Computed values

SnGeSeTe in R3m, (11-20)-oriented surface, thickness t = 4.2 Å | DFT (PBEsol) | calculated band gap E_g: 0.77 eV
YGaPb in P-62m, (10-10)-oriented surface, thickness t = 19.9 Å | DFT (PBEsol) | workfunction: 3.51 eV